DFT results

PaCsBr₆ (R-3m) | r²SCAN+rVV10 | avg. Bader charge (Cs): 0.92 e | avg. Bader charge (Pa): 2.43 e | avg. Bader charge (Br): -0.56 e
MoFr₃F₈ (I-42m) | HSE06 | calculated direct band gap: 3.82 eV